Within r²SCAN with HSE06 band edges, a C dopant on a N site in baddeleyite-type NOTa (in the growth limit that most favours this defect) is found to have a formation energy with Fermi level at valence band top (charge +3) of -1.71 eV, a formation energy with Fermi level at valence band top (charge +2) of -0.35 eV, a formation energy with Fermi level at valence band top (charge 0) of 2.94 eV and a formation energy with Fermi level at valence band top (charge -1) of 4.15 eV. An Al dopant on a Zn site in CuInSe₄Zn₂ [No. 121] was studied in DD-RSH-CAM, where its transition level above valence band (+1/0) equals 1.99 eV and its transition level below conduction band (+1/0) equals 0.01 eV. A substitutionally disordered alloy of MgTi₀.₇₅Ge₀.₂₅O₃ [No. 148] was studied in HSE06 hybrid DFT, where its calculated band gap with spin-orbit coupling equals 5.24 eV. Within HSE06 hybrid DFT, a Ba interstitial in BaO₈P₂Si [No. 12] (remark: further charges may be stable) is found to have a transition level above valence band (+2/0) of 5.22 eV and a transition level below conduction band (+2/0) of 2.17 eV. Within HSE06 hybrid DFT, a substitutionally disordered alloy of Ni₀.₇₅Co₀.₂₅Ta₂O₆ [No. 136] is found to have a calculated band gap of 3.96 eV. Within r2SCAN meta-GGA, diffusion of interstitial Na in bixbyite O₃Sc₂ (singly positive) (remark: this method missed its lab check) is found to have a migration barrier (in all three dimensions) of 1.57 eV. the Co₂FeGe₂(100) surface [No. 51] (terminated by Co (out of FeCo) over CoGe₂) was studied in r2SCAN meta-GGA, where its work function equals 4.27 eV. Within r2SCAN meta-GGA, the RuSiTi(101) surface [No. 46] (terminated by TiSi₂ over Ti) is found to have a work function of 4.41 eV. A Ho dopant on a Ca site in Ca₅O₆Sr [No. 12] (2d site at (0, 0.5, 0.5), at the chemical potential limit giving the lowest defect formation energy) was studied in r²SCAN with HSE06 band edges, where its formation energy with Fermi level in mid gap equals -1.49 eV. Within r²SCAN+rVV10, the Ge₄Se₃Te(110) surface [No. 31] (terminated by GeSe over Ge, from the bulk band edges) is found to have an ionization energy of 4.66 eV. A N dopant on an O site in O₆WY₂ [No. 19] (site 4a: 0.18 0.64 0.82) was studied in r²SCAN with HSE06 band edges (remark: further charges may be stable), where its emission width at 300 K (electron capture at charge 0) equals 0.74 eV. The (100) surface of Sc2S [P4/nmm] (ending in Sc2S over Sc2S) was studied in r2SCAN meta-GGA, where its outer atoms move out from slab middle (Sc) equals -0.16 Å and its outer atoms move out from slab middle (S) equals 0.10 Å. An Al dopant on a Hf site next to a Sc dopant on a Hf site in HfO₄Zr [No. 7] (ordered alloy) was studied in PBE0 (remark: the host may rearrange around Al_Hf–Sc_Hf(0)), where its binding energy (positive if they attract) (Al_Hf(0) + Sc_Hf(0) → Al_Hf–Sc_Hf(0)) equals 1.34 eV. Within HSE06 hybrid DFT, the In₂Se₅(11-2) surface [No. 12] (terminated by Se over In, from the bulk band edges) is found to have an electron affinity of 4.27 eV. A F dopant on a Te site next to a Cd vacancy defect in CdTe was studied in HSE06 hybrid DFT, where its transition level above valence band (+1/-1) equals 0.34 eV and its transition level below conduction band (+1/-1) equals 1.18 eV. A Se antisite on the Si site in Se₂Si [No. 122] was studied in r²SCAN+rVV10 with HSE06 band edges, where its unpaired electrons (charge +2) equals 0.00, its unpaired electrons (charge +1) equals 1, its unpaired electrons (charge 0) equals 0.00, its unpaired electrons (charge -1) equals 1 and its unpaired electrons (charge -2) equals 0.00. F on S's site in RbDyS2 [R-3m] was studied in HSE06 hybrid DFT (remark: 4f levels left out), where its transition level above valence band (+1/0) equals 3.13 eV and its transition level below conduction band (+1/0) equals 0.06 eV. Within r²SCAN with HSE06 band edges, H in an interstitial position in HfMg₂O₄ [No. 12] (in the growth limit that most favours this defect) is found to have a formation energy with Fermi level in mid gap of 0.56 eV. A Cs interstitial in Cs₃LiO₁₆Ti₇ [No. 1] was studied in HSE06 hybrid DFT (remark: further charges may be stable), where its transition level above valence band (+1/0) equals 3.81 eV and its transition level below conduction band (+1/0) equals 0.75 eV. Within r²SCAN+rVV10 with HSE06 band edges, Sr vacancy in SrLaAsSe [R3m] (in the growth that favours it most) is found to have a formation energy with Fermi level in mid gap of 2.50 eV. Ca on Ga's site next to Si on Ga's site in beta-Ga2O3 [C2/m] was studied in r2SCAN meta-GGA, where its binding energy (positive if they attract) (Ca_Ga(0) + Si_Ga(+1) → Ca_Ga–Si_Ga(+1)) equals 0.33 eV and its binding energy (positive if they attract) (Ca_Ga(-1) + Si_Ga(+1) → Ca_Ga–Si_Ga(0)) equals 0.62 eV. Within HSE06 hybrid DFT, a C dopant on an O site next to a Lu dopant on a Hf site in monoclinic HfO₂ (remark: the host may rearrange around C_O–Lu_Hf(+5); C_O–Lu_Hf(+5) may not be converged) is found to have a transition level above valence band (+5/+3) of 2.28 eV and a transition level below conduction band (+5/+3) of 3.41 eV. V_{Mg} migration in Mg₂MnO₈P₂ [No. 14] (ion charge: 2, path: the easiest) was studied in r²SCAN+U on a learned potential's paths, where its migration barrier equals 2.03 eV. Within r2SCAN meta-GGA, ZnVSF5 [P-1] is found to have a volume of 19.6 Å³ per atom.